Simulation summary

Formula & Space group & System & Functional & Remark & Result \\
\hline
InSb & P3m1 & substitutional lead on the indium site, site fraction 1/18 & PBE & doubtful & net μ$_{spin}$ per cell 0.237 Bohr magnetons; maximum spin magnetic moment on a single atom 0.050 Bohr magnetons \\
InVC2 & R3m & neutral In vacancy, 28-atom cell & PBEsol & doubtful: the moment doesn't fit the electron count, so bands are partly filled on this k-mesh & net μ$_{spin}$ per cell 1.181 Bohr magnetons; maximum spin magnetic moment on a single atom 0.099 Bohr magnetons \\
Ge$_5$Si & Cm & neutral germanium vacancy (next to 2 Ge and 2 Si), 30 atoms/cell & optB88-vdW & doubtful & net μ$_{spin}$ per cell 0.366 Bohr magnetons; maximum spin magnetic moment on a single atom 0.121 Bohr magnetons \\
Y$_3$Sc$_2$AlN$_6$ & P3m1 & substitutional carbon on the nitrogen site (site 2 of 6), x_C = 5.56% & LAK & - & net μ$_{spin}$ per cell 0.962 Bohr magnetons; maximum spin magnetic moment on a single atom 0.301 Bohr magnetons \\
In$_2$PN & P-4m2 & substitutional silicon on the phosphorus site, site fraction 1/8 & HSE03 & doubtful & net μ$_{spin}$ per cell 0.250 Bohr magnetons; maximum spin magnetic moment on a single atom 0.044 Bohr magnetons \\
SnSi9 & R3m & Al substituting for Sn, 1 in 4 & r2SCAN+rVV10 & doubtful: the moment doesn't fit the electron count, so bands are partly filled on this k-mesh & net μ$_{spin}$ per cell 0.546 Bohr magnetons; maximum spin magnetic moment on a single atom 0.041 Bohr magnetons \\
In$_2$S$_3$ & Cc & substitutional magnesium on the indium site (4-fold site), x_Mg = 25% & r2SCAN & - & net μ$_{spin}$ per cell 1 Bohr magnetons; maximum spin magnetic moment on a single atom 0.370 Bohr magnetons \\
VS$_2$O$_8$ & R3 & neutral lithium at an interstitial site, 33 atoms/cell & PBE & - & net μ$_{spin}$ per cell 4 Bohr magnetons; maximum spin magnetic moment on a single atom 1.176 Bohr magnetons \\
Ni23B6 & Fm-3m & neutral Ni interstitial, 29-atom cell & PBE & - & net μ$_{spin}$ per cell 0.420 Bohr magnetons; maximum spin magnetic moment on a single atom 0.079 Bohr magnetons \\
Li$_2$S & Immm & substitutional bromine on the sulfur site, +3.6% biaxial strain in the (110) plane, 1/8 doping & PBEsol & doubtful & net μ$_{spin}$ per cell 0.173 Bohr magnetons; maximum spin magnetic moment on a single atom 0.013 Bohr magnetons \\
GeSi$_2$N$_4$ & Cc & substitutional antimony on the silicon site (site 2 of 2), site fraction 1/8 & PBEsol & doubtful & net μ$_{spin}$ per cell 0.483 Bohr magnetons; maximum spin magnetic moment on a single atom 0.092 Bohr magnetons \\
LuF$_3$ & P-3m1 & substitutional barium on the lutetium site, site fraction 1/9 & optB88-vdW & doubtful: a missing or small moment may come from starting with too little spin, or none & net μ$_{spin}$ per cell 0.000 Bohr magnetons; maximum spin magnetic moment on a single atom 0.000 Bohr magnetons \\
SbAsO$_4$ & - & substitutional fluorine on the oxygen site (site 3 of 3) in a sheet, site fraction 1/16 & PBEsol & - & net μ$_{spin}$ per cell 1 Bohr magnetons; maximum spin magnetic moment on a single atom 0.235 Bohr magnetons \\
HfTi$_3$O$_8$ & P2/m & substitutional vanadium on the titanium site (site 1 of 2), site fraction 1/6 & PBEsol & doubtful & net μ$_{spin}$ per cell 1 Bohr magnetons; maximum spin magnetic moment on a single atom 0.926 Bohr magnetons \\
Na$_2$SnWO$_6$ & R-3 & substitutional niobium on the tungsten site, site fraction 1/4 & BLYP & doubtful & net μ$_{spin}$ per cell 0.365 Bohr magnetons; maximum spin magnetic moment on a single atom 0.030 Bohr magnetons \\
MoVSTe$_3$ & P3m1 & neutral tellurium vacancy (site 2 of 3), 24 atoms/cell & LDA & - & net μ$_{spin}$ per cell 0.000 Bohr magnetons; maximum spin magnetic moment on a single atom 0.000 Bohr magnetons \\
2H-MoS$_2$ & P6$_3$/mmc & substitutional bismuth on the molybdenum site, +1% biaxial strain in the (0001) plane, 1/8 doping & HSE03 & doubtful & net μ$_{spin}$ per cell 1 Bohr magnetons \\
GaAl2P3 & P3m1 & Si substituting for P (next to 1 Al and 3 Ga), 16.7% Si & WC & doubtful & net μ$_{spin}$ per cell 0.306 Bohr magnetons; maximum spin magnetic moment on a single atom 0.094 Bohr magnetons \\
WMoSe$_4$ & P-6m2 & substitutional bismuth on the selenium site (next to 3 W), site fraction 1/16 & r2SCAN & doubtful: the moment doesn't fit the electron count, so bands are partly filled on this k-mesh & net μ$_{spin}$ per cell 0.857 Bohr magnetons; maximum spin magnetic moment on a single atom 0.090 Bohr magnetons \\
cubic SrTiO3 & Pm-3m & V substituting for Ti, 12.5% V & optB86b-vdW+U & - & net μ$_{spin}$ per cell 1 Bohr magnetons; maximum spin magnetic moment on a single atom 0.914 Bohr magnetons \\
Mg$_3$SeTe$_2$ & I-4m2 & substitutional manganese on the magnesium site (next to 2 Se and 2 Te), x_Mn = 6.67% & r2SCAN & - & net μ$_{spin}$ per cell 5.001 Bohr magnetons; maximum spin magnetic moment on a single atom 4.410 Bohr magnetons \\
α-Si$_3$N$_4$ & - & substitutional sulfur on the nitrogen site (site 4 of 4), site fraction 1/16 & PBE & doubtful: the moment doesn't fit the electron count, so bands are partly filled on this k-mesh & net μ$_{spin}$ per cell 0.871 Bohr magnetons; maximum spin magnetic moment on a single atom 0.065 Bohr magnetons \\
frankdicksonite (BaF$_2$) & - & substitutional lanthanum on the barium site, site fraction 1/8 & AM05 & doubtful & net μ$_{spin}$ per cell 0.111 Bohr magnetons; maximum spin magnetic moment on a single atom 0.016 Bohr magnetons \\
In$_5$GaSe$_6$ & - & neutral gallium-on-selenium antisite (site 5 of 6) in a sheet, 36 atoms/cell & r2SCAN & - & net μ$_{spin}$ per cell 1 Bohr magnetons; maximum spin magnetic moment on a single atom 0.123 Bohr magnetons \\